* La5PdGa4 (P4/mmm): r2SCAN position of the reflectivity dip 580 nm, reflectance at the local minimum of the reflection spectrum 58 %